DFT results

trigonal Cs2CuAlCl6 (P-3m1, trigonal); PET-OMAD-S (machine-learned potential); elastic constant C11: 26.38 GPa; elastic constant C12: 11.31 GPa; elastic constant C13: 5.11 GPa; elastic constant C33: 46.44 GPa; elastic constant C44: -3.33 GPa
tetragonal PbZnTe2 (P-4m2, tetragonal); PET-OMat-S (machine-learned potential) (remark: doubtful: the cell is unstable against strain in DFT); elastic constant C11: 39.50 GPa; elastic constant C12: 18.09 GPa; elastic constant C13: 28.51 GPa; elastic constant C33: 53.86 GPa; elastic constant C44: -11.29 GPa
tetragonal TiO2 (P42/nmc, tetragonal); SevenNet-0 (machine-learned potential) (remark: doubtful: the cell is unstable against strain in DFT); elastic constant C11: 223.9 GPa; elastic constant C12: 299.2 GPa; elastic constant C13: 48.68 GPa; elastic constant C33: 84.35 GPa; elastic constant C44: -55.02 GPa
Fe6AuSn4 (R-3m); PET-OMat-S (machine-learned potential); elastic constant C11: 104.1 GPa; elastic constant C12: 62.79 GPa; elastic constant C13: 62.19 GPa; elastic constant C33: 154.3 GPa; elastic constant C44: 1.97 GPa
cubic TiSi2 (Fm-3m, cubic); LDA (remark: doubtful: the cell is unstable against strain in DFT); elastic constant C11: 8.72 GPa; elastic constant C12: 148.6 GPa; elastic constant C44: -55.88 GPa
HfZrVN3 (P3m1); SevenNet-0 (machine-learned potential); elastic constant C11: 301.9 GPa; elastic constant C12: 240.6 GPa; elastic constant C13: 177.8 GPa; elastic constant C33: 324.5 GPa; elastic constant C44: 15.84 GPa
cubic TaCu (Pm-3m, cubic); PET-OMAD-S (machine-learned potential); elastic constant C11: 154.1 GPa; elastic constant C12: 205.9 GPa; elastic constant C44: 61.84 GPa
cubic TiGe (F-43m, cubic); PBE (remark: doubtful: the cell is unstable against strain in DFT); elastic constant C11: 52.43 GPa; elastic constant C12: 64.48 GPa; elastic constant C44: -10.36 GPa
fcc W; SCAN (remark: doubtful: the cell is unstable against strain in DFT); elastic constant C11: 44.21 GPa; elastic constant C12: 459.7 GPa; elastic constant C44: -213.2 GPa
D019 Ti3Ga (P63/mmc, hexagonal); PET-OMat-S (machine-learned potential); elastic constant C11: -17.17 GPa; elastic constant C12: 273.7 GPa; elastic constant C13: 77.35 GPa; elastic constant C33: 192.1 GPa; elastic constant C44: 47.34 GPa
tetragonal CoAl3 (P4/mmm, tetragonal); EAM (force field); elastic constant C11: 65.35 GPa; elastic constant C12: 87.41 GPa; elastic constant C13: 68.67 GPa; elastic constant C33: 152.3 GPa; elastic constant C44: 32.89 GPa
cubic Na6NI3 (Fm-3m, cubic); PET-MAD-S 1.6 (machine-learned potential); elastic constant C11: 34.67 GPa; elastic constant C12: 4.93 GPa; elastic constant C44: -3.07 GPa
cubic TiPd2Ag (Fm-3m, cubic); PBEsol (remark: doubtful: the cell is unstable against strain in DFT); elastic constant C11: 119.8 GPa; elastic constant C12: 197.3 GPa; elastic constant C44: 73.77 GPa
cubic GeTiO4 (F-43m, cubic), on the lattice of GeSiO4; r2SCAN; elastic constant C11: 214.9 GPa; elastic constant C12: 234.8 GPa; elastic constant C44: -17.45 GPa
face-centered cubic Ta; revPBE (remark: doubtful: the cell is unstable against strain in DFT); elastic constant C11: 113.7 GPa; elastic constant C12: 220.7 GPa; elastic constant C44: 63.30 GPa
Ni3ZnSi (Pm-3m); SevenNet-0 (machine-learned potential); elastic constant C11: 291.8 GPa; elastic constant C12: 50.00 GPa; elastic constant C44: -24.74 GPa
rhombohedral SnO (R-3m, rhombohedral), on the lattice of NiO; PBEsol; elastic constant C11: 826.0 GPa; elastic constant C12: 810.9 GPa; elastic constant C13: 1028 GPa; elastic constant C33: 590.1 GPa; elastic constant C44: 240.5 GPa
cubic MnCoAgGe (F-43m, cubic); PET-OMat-S (machine-learned potential); elastic constant C11: 86.35 GPa; elastic constant C12: 109.5 GPa; elastic constant C44: 25.52 GPa
cubic Pb2TiMoO6 (Fm-3m, cubic); SevenNet-l3i5 (machine-learned potential); elastic constant C11: 169.9 GPa; elastic constant C12: 177.8 GPa; elastic constant C44: 51.92 GPa
hexagonal BaZrTe3 (P63/mmc, hexagonal); SevenNet-0 (machine-learned potential); elastic constant C11: 54.95 GPa; elastic constant C12: 41.41 GPa; elastic constant C13: 27.47 GPa; elastic constant C33: 42.04 GPa; elastic constant C44: -6.08 GPa
WNi2 (I4/mmm); PBE (remark: doubtful: the cell is unstable against strain in DFT); elastic constant C11: 260.6 GPa; elastic constant C12: 280.6 GPa; elastic constant C13: 190.1 GPa; elastic constant C33: 429.2 GPa; elastic constant C44: 107.2 GPa
rhombohedral Pd3Cu3Sn2 (R3m, rhombohedral); PET-OMat-S (machine-learned potential); elastic constant C11: 179.8 GPa; elastic constant C12: 120.2 GPa; elastic constant C13: 90.27 GPa; elastic constant C33: 196.6 GPa; elastic constant C44: 13.68 GPa
InAlBN3 (P3m1); r2SCAN+rVV10 (remark: doubtful: the cell is unstable against strain in DFT); elastic constant C11: -35.50 GPa; elastic constant C12: 454.0 GPa; elastic constant C13: 110.6 GPa; elastic constant C33: 541.9 GPa; elastic constant C44: 57.14 GPa
AgMnAs (P4/nmm); PET-OMat-S (machine-learned potential); elastic constant C11: 71.15 GPa; elastic constant C12: 76.16 GPa; elastic constant C13: 69.35 GPa; elastic constant C33: 91.05 GPa; elastic constant C44: 0.80 GPa